Crystal	Symmetry	Case	measured	Theory	Ionization potential [eV]
Al4P3N	-	2D sheet	-	revTPSS	5.3
orthorhombic AgBiO2	Pmc21	(110)-oriented surface, 7.0 Å thick	-	DFT-PBE	3.9
CrI3	P3112	sheet, 2 layers	-	PBE+D3(BJ)	5.6
monoclinic scandium oxide	C2/m	(100)-oriented surface, 22.5 Å thick	-	rev-vdW-DF2	6.8
Ga2TeSe	P-3m1	sheet, 2 layers	-	PBE+D3(BJ)	5.0
gamma-InSe	R3m	sheet, 2 layers	-	r2SCAN+D3(BJ)	5.9
rhombohedral Al2PAs	R3m	(11-20)-oriented surface, 3.9 Å thick	-	DFT-PBEsol	5.9
wurtzite aluminum arsenide	-	(11-20)-oriented surface, 6.0 Å thick	AlAs (F-43m): ionisation energy = 6 eV	RPBE+D3	5.4
cubic diamond (carbon)	-	(111)-oriented surface, 16.4-Å-thick slab passivated with hydrogen	-	DFT-HSE06	4.1
lautite (CuAsS)	Pnma	(100) surface, 16.9 Å film	-	r2SCAN+SOC	4.4
monoclinic Bi2Sb2SeTe5	Cm	(010)-oriented surface, 8.6 Å thick	-	DFT-r2SCAN	4.9
rhombohedral MnBi2Te4	R-3m	2D sheet, 2L	-	DFT (LDA)	4.7
orthorhombic lead selenide	Cmcm	2D sheet, 3L	-	rev-vdW-DF2	4.6
HgZnTe2	R3m	(11-20) surface, 11.1 Å film	-	HSEsol	5.5
monoclinic FePTe3	C2/m	2D sheet, 1 layer thick	-	DFT-r2SCAN	5.1
GaAlNAs	P3m1	(11-20) surface, 5.3 Å film	-	DFT-PBE	5.0